With r²SCAN+rVV10 with HSE06 band edges, we obtain for cubic Si (110) covered by cubic Ca3SnO (110) a valence band discontinuity ΔEv (positive if higher in Ca3SnO) of 1.12 eV and a conduction band discontinuity ΔEc (positive if higher in Ca3SnO) of 0.241 eV.

With r²SCAN+rVV10 with HSE06 band edges, we obtain for tetragonal CuInS2 (110) covered by rock-salt KI (110), lattice match 2 a valence band discontinuity ΔEv (positive if higher in KI) of -1.28 eV and a conduction band discontinuity ΔEc (positive if higher in KI) of 2.24 eV.

With r²SCAN+rVV10 with HSE06 band edges, we obtain for SiO2 (100) (I-42d) covered by tetragonal InGaAs2 (100) [zincblende (110)] a valence band discontinuity ΔEv (positive if higher in InGaAs2) of 4.50 eV and a conduction band discontinuity ΔEc (positive if higher in InGaAs2) of -2.77 eV.

With r²SCAN+rVV10 with HSE06 band edges, we obtain for tetragonal CuGaS2 (110) covered by pyrochlore Lu2Sn2O7 (110) a valence band discontinuity ΔEv (positive if higher in Lu2Sn2O7) of -2.36 eV and a conduction band discontinuity ΔEc (positive if higher in Lu2Sn2O7) of -0.0881 eV.

Calculations on monoclinic AlNbO4 (20-1) covered by chalcopyrite AgGaTe2 (110), lattice match 3 with r²SCAN+rVV10 with HSE06 band edges yield a valence band discontinuity ΔEv (positive if higher in AgGaTe2) of 2.00 eV and a conduction band discontinuity ΔEc (positive if higher in AgGaTe2) of -2.06 eV.

With r²SCAN+rVV10 with HSE06 band edges, we obtain for P63/mmc K3As(0001) on Pn-3m Cu2O(111) a valence band discontinuity ΔEv (positive if higher in K3As) of -0.0974 eV and a conduction band discontinuity ΔEc (positive if higher in K3As) of -1.32 eV.

With r²SCAN+rVV10 with HSE06 band edges, we obtain for cubic Ge (110) covered by tetragonal SrHCl (001), lattice match 4 a valence band discontinuity ΔEv (positive if higher in SrHCl) of -2.48 eV and a conduction band discontinuity ΔEc (positive if higher in SrHCl) of 1.89 eV.

Calculations on P-3m1 Hf2N2S(0001) on P63mc GaN(10-10) with r²SCAN+rVV10 with HSE06 band edges yield a valence band discontinuity ΔEv (positive if higher in Hf2N2S) of 0.758 eV and a conduction band discontinuity ΔEc (positive if higher in Hf2N2S) of -0.691 eV.

With r²SCAN+rVV10 with HSE06 band edges, we obtain for Pmc21 ScAlN2(100) [wurtzite (11-20)] on Pnna BiNbO4(010) a valence band discontinuity ΔEv (positive if higher in ScAlN2) of 1.97 eV and a conduction band discontinuity ΔEc (positive if higher in ScAlN2) of 2.04 eV.

With r²SCAN+rVV10 with HSE06 band edges, we obtain for tetragonal AlInAs2 (100) [zincblende (110)] covered by rhombohedral Ba3As2O8 (0001) a valence band discontinuity ΔEv (positive if higher in Ba3As2O8) of -1.99 eV and a conduction band discontinuity ΔEc (positive if higher in Ba3As2O8) of 2.88 eV.

With r²SCAN+rVV10 with HSE06 band edges, we obtain for Fm-3m SrTe(100) on F-43m BP(110) a valence band discontinuity ΔEv (positive if higher in SrTe) of -0.277 eV and a conduction band discontinuity ΔEc (positive if higher in SrTe) of -0.0296 eV.

Calculations on tetragonal BaTe3 (100) covered by rhombohedral RbPrSe2 (10-11) with r²SCAN+rVV10 with HSE06 band edges (remark: 4f levels left out) yield a valence band discontinuity ΔEv (positive if higher in RbPrSe2) of -0.509 eV and a conduction band discontinuity ΔEc (positive if higher in RbPrSe2) of 0.623 eV.

Calculations on hexagonal In2Se3 (10-10) covered by spinel ZnAl2S4 (110) with r²SCAN+rVV10 with HSE06 band edges yield a valence band discontinuity ΔEv (positive if higher in ZnAl2S4) of -1.06 eV and a conduction band discontinuity ΔEc (positive if higher in ZnAl2S4) of 0.492 eV.

With r²SCAN+rVV10 with HSE06 band edges, we obtain for cubic GaAs (110) covered by trigonal Sm2O2Se (01-11) (remark: 4f levels left out) a valence band discontinuity ΔEv (positive if higher in Sm2O2Se) of -1.26 eV and a conduction band discontinuity ΔEc (positive if higher in Sm2O2Se) of 0.409 eV.

Calculations on I4/mcm SrS2(112) on Pna21 BiInO3(010), fit 2 with r²SCAN+rVV10 with HSE06 band edges yield a valence band discontinuity ΔEv (positive if higher in SrS2) of 1.94 eV and a conduction band discontinuity ΔEc (positive if higher in SrS2) of 0.482 eV.

With r²SCAN+rVV10 with HSE06 band edges, we obtain for P3121 Se(10-10) on Fm-3m NaF(100) a valence band discontinuity ΔEv (positive if higher in Se) of 3.28 eV and a conduction band discontinuity ΔEc (positive if higher in Se) of -3.98 eV.